Calculated properties

crystal & space group & theory & remark & result \\
\hline
BaDy$_{2}$PdO$_{5}$ & P4/mbm, no. 127 & HSE06 hybrid DFT & 4f levels left out & computed smallest direct band-gap energy E$_{g}$,dir 4.15 eV; computed band gap in the presence of spin-orbit coupling 3.99 eV \\
W$_{3}$As$_{2}$O$_{12}$ & P2$_{1}$/c, no. 14 & HSE06 hybrid DFT & - & computed smallest direct band-gap energy E$_{g}$,dir 4.80 eV; computed band gap in the presence of spin-orbit coupling 4.72 eV; ρ$_{calc}$ 5.86 g/cm^3; E$_{hull}$ (compound itself excluded from the hull) 126 meV/atom \\